PBEsol ΔSCF on r2SCAN geometries run on 4H-silicon carbide, pair made of a substitutional B impurity at the C site and a substitutional F impurity at the C site (B_C–F_C), 4H polytype, charge 0, on the C site with 4 Si at 1.89 Å, atom: Si with 2 C at 1.88 Å and 1 B at 1.97 Å, 2.0 Å from the defect (remark: such values missed their lab check; the frozen core may make Si's shifts 10 to 20% too large) finished: Si 2p binding energy shift with respect to the corresponding site in the pristine bulk = -0.98 eV, Si 2p BE shift referenced to the mean over Si sites in the pristine host = -0.95 eV
r2SCAN + T-matrix and Boltzmann transport run on cubic gallium arsenide, substitutional O impurity at the As site (O_As), charge -1, O relaxed off the site, no free-carrier scattering, 1e20 defects/cm³ (remark: this method missed its lab check on dopants that give free carriers; the defect's scattering is probably a little low; rough, as a distortion around the defect is nearly unstable) finished: phonon thermal conductivity degradation (T = 300 K) = 66 %, additional thermal resistivity at room temperature = 46 m K/kW
RPBE//r2SCAN+rVV10 run on reconstructed fluorinated monoclinic ZrO2(-111) surface bearing F, after adsorption of 0.8 HF/nm², 1.33 nm² cell (remark: a rebuilt layer, which a real surface needn't reach) finished: shift of the vacuum level from the unmodified surface, relative to the potential deep in the slab = 0.04 eV
RPBE + a Boltzmann size-effect model run on Heusler Ni2ScAl, averaged over orientations, single crystal with fully diffuse surfaces (remark: not checked against measurements; its bulk resistivity comes from a calculation that missed its lab check) finished: thin-film resistivity at 295 K and 5 nm thickness = 24.6 μΩ-cm, thin-film resistivity at 295 K and 10 nm thickness = 19.1 μΩ-cm, thin-film resistivity at 295 K and 20 nm thickness = 16.4 μΩ-cm, thin-film resistivity at 295 K and 50 nm thickness = 14.9 μΩ-cm
DD-PBE0 on HSE06 geometries run on θ-alumina (space group C2/m), aluminum–oxygen divacancy (V_Al–V_O), charge 0, spin 1/2, on the Al site with 4 O at a mean 1.77 Å and the O site with 3 Al at a mean 1.83 Å, about Cs symmetry, nucleus: Al with 4 O at 1.73 to 1.80 Å, 3.37 Å from the atom with the most spin, mean of 2 alike finished: quadrupole coupling constant CQ(²⁷Al) = 7.87 MHz, spin-up minus spin-down electron count in the atom's Voronoi cell = 0.000 electrons
r2SCAN meta-GGA run on amorphous InGaZnO4 (a-InGaZnO4), O atom (bonded to 2 In and 2 Zn; 2.78 Å from the defect) at interstitial H (charge +1; as a hydroxyl; nearest metals Zn at 2.2 Å, In at 2.5 Å, In at 2.6 Å, Ga at 2.6 Å and In at 2.7 Å) (remark: not checked against measurements; a learned potential made the glass; without the cell's charged background, about 0.2 eV higher per unit of positive charge; with the core hole its sign may differ) finished: initial-state chemical shift of the O 1s binding energy from its mean in the defect-free film = -0.26 eV, initial-state chemical shift of the O 1s XPS binding energy from the same atom's defect-free value = 0.20 eV
optB88-vdW//rev-vdW-DF2 run on reaction ZrI4* + SiCl3* → ZrI3* + SiCl3I* on Si-terminated ZrSi2(021) (axes c < a < b) (remark: this method puts whole depositions too far uphill) finished: surface reaction energy ΔE, each adsorbate in its own cell = 0.94 eV
rev-vdW-DF2//r2SCAN+rVV10 run on clean Pt(111), MoO2Cl2 adsorbed on a full inhibitor layer of ethanol (bound by EtOH → C2H5O* + ½ H2; 4.2 per nm²), less one molecule per cell,, 1.67 nm² cell (remark: not checked against measurements) finished: adsorption energy for molecular (undissociated) adsorption, negative if favorable = -0.76 eV
HSE06 on r2SCAN+rVV10 geometries run on baddeleyite-type TiO2, stress-free, space group P21/c (remark: not checked against measurements; the baddeleyite-type cell is probably only metastable; the baddeleyite-type cell's phonons weren't tested) finished: calculated bandgap energy = 3.8 eV
transition-state theory on r2SCAN+rVV10 run on hydrogenated amorphous SiCN with 21 atomic percent hydrogen (simulated as Si46N32C26H28), reaction Si-H + H2O → Si-OH + H2 of one molecule with one Si-H bond, at one 1.46 Å bond picked as typical, with the attacked Si bonded to 1 H and 3 N, and the leaving H to 1 Si (remark: not checked against measurements; the glass is a bond-switching model; other bonds change too; this glass's gap and easiest reactions may be those of defects; no tunnelling or back reaction) finished: common logarithm of the rate constant in s⁻¹ at T = 400 °C, given a molecule neighboring the bond = -1.2, log10 of the number of reactions per bond per second at 400 °C when equilibrated with the gas at 1 bar = -7.1, common logarithm of the rate constant in s⁻¹ at T = 900 °C, given a molecule neighboring the bond = 4.9, log10 of the number of reactions per bond per second at 900 °C when equilibrated with the gas at 1 bar = -1.8
r2SCAN+rVV10 run on w-Al0.67Sc0.33N:La with La at 8.33% of cation sites, (0001) film at -2% biaxial strain, one quasi-random Al28Sc16La4N48 cell, single domain (remark: not checked against measurements) finished: elastic modulus C11 = 265 GPa, elastic modulus C12 = 148 GPa, elastic modulus C13 = 121 GPa, elastic modulus C33 = 244 GPa, elastic modulus C44 = 68 GPa
r2SCAN ΔSCF on r2SCAN+rVV10 geometries run on bare Al(111), O atom (in MoO2; bonded to Mo, and to 2 Al of the surface; one of 2 alike) of the adsorbed product of the step MoO2Cl* → MoO2* + Cl* (earlier: MoO2Cl2 dissociates at its bond to Cl), coverage 0.91 per nm² (remark: its lab check passed, but had no case like this; the product may have lower forms) finished: O 1s XPS peak position on a Fermi-referenced binding-energy scale calibrated with one measured line = 530.17 eV